Relaxed structures from a DFT study of the Ir2Si-terminated MnP-type IrSi(101) / 7.3 O atoms per nm² / Ir2Si-terminated MnP-type IrSi(101) junction

They can include metastable forms and reference structures, such as a clean host or a free molecule. Learned potentials proposed many of the starting structures, and made any amorphous part.

One of the parted halves (Ir35O4Si36), relaxed in r2SCAN with the first 36 atoms held:
75
Lattice="8.978 0 0 -3.537 9.0969 0 0 0 38" pbc="T T F"
Si 1.949 2.501 25.661
Si 0.77 5.533 25.661
Si -0.409 8.565 25.661
Si 6.475 0.77 26.185
Si 5.296 3.802 26.185
Si 4.117 6.834 26.185
Ir 4.246 1.648 26.387
Ir -0.234 1.652 26.399
Ir -1.413 4.684 26.399
Ir 3.067 4.681 26.387
Ir -2.592 7.717 26.399
Ir 1.888 7.713 26.387
Ir 1.868 2.469 28.104
Ir 6.348 2.466 28.092
Ir 0.689 5.502 28.104
Ir 5.169 5.498 28.092
Ir -0.49 8.534 28.104
Ir 3.99 8.53 28.092
Si 0.819 0.316 28.306
Si -0.36 3.348 28.306
Si -1.539 6.38 28.306
Si 4.165 1.617 28.83
Si 2.986 4.649 28.83
Si 1.807 7.681 28.83
Si 6.549 0.799 29.813
Si 5.37 3.831 29.813
Si 4.191 6.863 29.813
Si 0.917 2.1 30.338
Si -0.262 5.132 30.338
Si -1.441 8.164 30.338
Ir 7.666 2.978 30.54
Ir 6.488 6.011 30.54
Ir 5.309 9.043 30.54
Ir 3.187 2.982 30.551
Ir 2.008 6.014 30.551
Ir 0.829 9.047 30.551
O 2.961 4.624 19.072
Si 0.468 7.068 19.136
O 1.98 7.636 19.074
Si 1.439 4.079 19.175
Si 2.284 0.949 19.458
O 3.818 1.556 19.47
Ir -0.355 5.149 19.976
Ir 5.94 5.775 19.992
Ir 4.941 8.847 20.01
Ir 0.587 2.275 20.131
Ir -1.363 7.877 20.057
O 6.21 2.394 20.391
Si 3.845 4.971 20.459
Si 2.843 8.03 20.47
Si 4.658 1.789 20.879
Si 7.389 1.394 21.372
Si 6.227 3.929 21.385
Si 5.117 7.19 21.585
Si 0.771 5.521 22.009
Si 1.762 2.567 22.138
Si -0.416 8.439 22.111
Ir 5.342 0.039 22.248
Ir 0.942 0.286 22.225
Ir 2.943 6.365 22.239
Ir -0.585 3.529 22.303
Ir 3.922 3.51 22.264
Ir -1.571 6.241 22.274
Ir 2.948 1.123 23.945
Ir 7.44 1.182 23.869
Ir 6.163 4.178 23.945
Ir 1.701 4.225 23.958
Ir 0.579 7.136 23.958
Ir 5.138 7.152 23.951
Si 5.19 2.006 24.107
Si 3.992 5.062 24.211
Si 2.916 8.09 24.197
Si 0.724 0.29 24.65
Si -0.47 3.32 24.687
Si -1.596 6.339 24.707

One of the parted halves (Ir37O2Si35), relaxed in r2SCAN with the first 36 atoms held:
74
Lattice="8.978 0 0 -3.537 9.0969 0 0 0 38" pbc="T T F"
Ir 0.856 2.078 6.511
Ir 5.336 2.075 6.5
Ir -0.323 5.111 6.511
Ir 4.157 5.107 6.5
Ir -1.502 8.143 6.511
Ir 2.978 8.139 6.5
Si 7.606 2.957 6.714
Si 6.427 5.989 6.714
Si 5.248 9.022 6.714
Si 3.153 1.226 7.238
Si 1.974 4.258 7.238
Si 0.795 7.29 7.238
Si 5.537 0.408 8.221
Si 4.358 3.44 8.221
Si 3.179 6.472 8.221
Si -0.095 1.709 8.745
Si -1.274 4.741 8.745
Si -2.452 7.773 8.745
Ir 6.655 2.587 8.947
Ir 5.476 5.62 8.947
Ir 4.297 8.652 8.947
Ir 2.175 2.591 8.959
Ir 0.996 5.623 8.959
Ir -0.183 8.656 8.959
Ir 0.958 0.372 10.652
Ir 5.456 0.376 10.664
Ir -0.221 3.405 10.652
Ir 4.277 3.408 10.664
Ir -1.4 6.437 10.652
Ir 3.098 6.441 10.664
Si 3.227 1.255 10.866
Si 2.048 4.287 10.866
Si 0.869 7.319 10.866
Si 6.574 2.556 11.39
Si 5.395 5.588 11.39
Si 4.216 8.62 11.39
Si -1.233 4.765 12.277
Si -0.007 1.752 12.38
Si -2.322 7.806 12.409
Si 2.178 6.063 12.842
Si 4.459 0.018 12.943
Si 3.281 3.023 12.875
Ir 5.543 3.916 13.081
Ir 1.136 3.956 13.058
Ir 4.49 6.902 13.089
Ir -0.023 6.954 13.081
Ir 2.2 0.871 13.216
Ir 6.694 0.95 13.189
Ir -1.185 4.809 14.598
Ir -0.157 2.027 14.76
Ir 3.241 4.793 14.84
Ir 2.199 7.55 14.788
Si 4.43 8.599 14.788
Ir 4.256 1.954 14.881
Ir -2.356 7.523 14.871
Si 6.497 2.827 15.011
Si 5.447 5.492 15.087
Si 0.978 4.139 15.481
Si 0.041 6.689 15.524
Si 2.18 0.926 15.703
Ir 6.564 0.809 16.098
Si 0.961 9.038 16.28
Si 3.346 3.227 16.655
Si 2.536 6.186 16.724
Ir 0.092 0.2 16.753
Ir 1.212 2.582 17.143
Ir 7.611 3.135 17.069
Ir 6.728 5.704 17.058
Ir -0.932 8.076 17.086
Ir 0.487 5.369 17.391
Si 5.167 7.258 17.655
O 3.632 6.688 17.853
O 4.244 3.467 18.048
Si 5.8 3.916 18.082

One of the parted halves (Ir35O4Si37), relaxed in r2SCAN with the first 36 atoms held:
76
Lattice="8.978 0 0 -3.537 9.0969 0 0 0 38" pbc="T T F"
Si 1.949 2.501 25.661
Si 0.77 5.533 25.661
Si -0.409 8.565 25.661
Si 6.475 0.77 26.185
Si 5.296 3.802 26.185
Si 4.117 6.834 26.185
Ir 4.246 1.648 26.387
Ir -0.234 1.652 26.399
Ir -1.413 4.684 26.399
Ir 3.067 4.681 26.387
Ir -2.592 7.717 26.399
Ir 1.888 7.713 26.387
Ir 1.868 2.469 28.104
Ir 6.348 2.466 28.092
Ir 0.689 5.502 28.104
Ir 5.169 5.498 28.092
Ir -0.49 8.534 28.104
Ir 3.99 8.53 28.092
Si 0.819 0.316 28.306
Si -0.36 3.348 28.306
Si -1.539 6.38 28.306
Si 4.165 1.617 28.83
Si 2.986 4.649 28.83
Si 1.807 7.681 28.83
Si 6.549 0.799 29.813
Si 5.37 3.831 29.813
Si 4.191 6.863 29.813
Si 0.917 2.1 30.338
Si -0.262 5.132 30.338
Si -1.441 8.164 30.338
Ir 7.666 2.978 30.54
Ir 6.488 6.011 30.54
Ir 5.309 9.043 30.54
Ir 3.187 2.982 30.551
Ir 2.008 6.014 30.551
Ir 0.829 9.047 30.551
Si 7.518 1.54 18.846
O 1.886 7.648 19.015
O 3.695 1.457 19.148
Si 0.393 7.056 19.106
O 6.062 2.18 19.218
Si 1.42 4.147 19.301
O 2.946 4.669 19.299
Si 2.198 0.862 19.369
Ir 4.906 8.807 19.882
Ir 0.522 2.241 19.982
Ir -0.42 5.179 20.015
Ir 5.824 5.793 20.042
Ir -1.412 7.835 20.093
Si 4.83 1.781 20.298
Si 2.787 8.049 20.386
Si 3.758 4.949 20.768
Si 7.713 1.241 21.618
Si 6.282 4.126 21.568
Si 5.008 7.218 21.611
Si -0.283 8.534 22.016
Ir 5.432 0.352 22.099
Si 1.842 2.461 22.056
Ir 4.2 3.084 22.137
Si 0.686 5.548 22.059
Ir 0.939 0.16 22.206
Ir -0.585 3.46 22.323
Ir -1.637 6.323 22.329
Ir 2.785 6.559 22.261
Ir 2.967 1.107 23.928
Ir 1.771 4.153 23.878
Ir 0.537 7.245 23.943
Ir 7.525 1.03 23.956
Ir 6.157 4.233 23.979
Ir 5.038 7.225 23.978
Si 3.97 5.062 24.121
Si 5.283 2.012 24.163
Si 2.812 8.091 24.204
Si 0.801 0.289 24.67
Si -0.457 3.314 24.689
Si -1.621 6.357 24.72

One of the parted halves (Ir37O3Si36, net moment 1.3 μB), relaxed in r2SCAN with the first 36 atoms held:
76
Lattice="8.978 0 0 -3.537 9.0969 0 0 0 38" pbc="T T F"
Ir 0.856 2.078 6.511
Ir 5.336 2.075 6.5
Ir -0.323 5.111 6.511
Ir 4.157 5.107 6.5
Ir -1.502 8.143 6.511
Ir 2.978 8.139 6.5
Si 7.606 2.957 6.714
Si 6.427 5.989 6.714
Si 5.248 9.022 6.714
Si 3.153 1.226 7.238
Si 1.974 4.258 7.238
Si 0.795 7.29 7.238
Si 5.537 0.408 8.221
Si 4.358 3.44 8.221
Si 3.179 6.472 8.221
Si -0.095 1.709 8.745
Si -1.274 4.741 8.745
Si -2.452 7.773 8.745
Ir 6.655 2.587 8.947
Ir 5.476 5.62 8.947
Ir 4.297 8.652 8.947
Ir 2.175 2.591 8.959
Ir 0.996 5.623 8.959
Ir -0.183 8.656 8.959
Ir 0.958 0.372 10.652
Ir 5.456 0.376 10.664
Ir -0.221 3.405 10.652
Ir 4.277 3.408 10.664
Ir -1.4 6.437 10.652
Ir 3.098 6.441 10.664
Si 3.227 1.255 10.866
Si 2.048 4.287 10.866
Si 0.869 7.319 10.866
Si 6.574 2.556 11.39
Si 5.395 5.588 11.39
Si 4.216 8.62 11.39
Si -0.006 1.749 12.344
Si -1.224 4.766 12.328
Si -2.342 7.806 12.371
Si 4.509 0.019 12.943
Si 3.265 3.017 12.89
Si 2.181 6.065 12.852
Ir 6.715 0.912 13.148
Ir 5.564 3.937 13.105
Ir 1.088 3.989 13.064
Ir 4.49 6.904 13.096
Ir -0.041 6.962 13.074
Ir 2.28 0.83 13.178
Ir -0.167 1.832 14.654
Ir -1.223 4.817 14.711
Ir 3.198 4.756 14.842
Ir 2.248 7.606 14.756
Ir -2.327 7.667 14.813
Ir 4.305 1.96 14.898
Si 4.497 8.595 14.932
Si 5.373 5.571 15.017
Si 6.542 2.84 15.102
Si 0.072 6.845 15.441
Si 0.968 3.936 15.459
Si 2.126 0.888 15.65
Ir 6.628 0.824 16.205
Si 4.536 0.015 16.319
Si 2.294 6.082 16.625
Si 3.226 3.129 16.66
Ir 6.493 5.939 16.973
Ir 1.032 2.35 17.097
Ir -0.9 8.125 17.053
Ir 0.163 5.315 17.16
Ir 5.459 8.595 17.238
Ir 7.285 3.385 17.368
O 4.049 3.493 18.036
O 3.112 6.485 17.977
Si 7.885 1.292 18.121
Si 4.707 6.693 18.292
Si 5.433 4.328 18.352
O 4.957 5.497 19.47
